First-principles data

When ordered MnAl1.5Ga1.5 in #21 is calculated with LDA (remark: doubtful: it includes the strain energy of another functional's geometry), the E_f is -0.09 eV per atom. When ordered Mg0.25Hg0.25Zn0.5Te0.25Se0.75 in #8 (Cm atomic arrangement with 50% mixed pairs) is calculated with r²SCAN, the E_f is -0.77 eV per atom. When Ag2InAsS4 in I-4 is calculated with MS2 (remark: doubtful: it includes the strain energy of another functional's geometry), the E_f is -0.11 eV per atom. We ran PET-OMat-S (machine-learned potential) on V5Fe in Cmmm and found that its E_f is -0.11 eV per atom. When cesium lead bromide in #38 is calculated with PBEsol, the E_f is -1.42 eV per atom. We ran r²SCAN on Ta4Mn3 in I4/mmm and found that its E_f is -0.10 eV per atom. When Ag4B4TeSSe6 in P1 is calculated with HSE06, the E_f is -0.14 eV per atom. We ran r²SCAN on NiPt2Cu3 in #47 and found that its E_f is -0.11 eV per atom. When Mo5Ag2 in #12 is calculated with PET-OMat-S (machine-learned potential), the E_f is 0.46 eV per atom. When AgInOS in #14 is calculated with r²SCAN (remark: doubtful), the E_f is -0.91 eV per atom. We ran r2SCAN+rVV10 on Hf2TiV2Se10 in P-3m1 and found that its E_f is -1.19 eV per atom. We ran BEEF-vdW on RhCu3Ag2 in #38 (remark: doubtful: it includes the strain energy of another functional's geometry) and found that its E_f is 0.14 eV per atom. When Y2NiAl4Si2 in #139 is calculated with MACE-MPA-0 (machine-learned potential), the E_f is -0.62 eV per atom. We ran PET-OMat-S (machine-learned potential) on Lu3NiGa2Zn3 in P-62m and found that its E_f is -0.50 eV per atom. We ran r²SCAN on MnRhAgSn in F-43m and found that its E_f is -0.20 eV per atom. When InGaSbAs in Pmm2 is calculated with r²SCAN, the E_f is -0.29 eV per atom.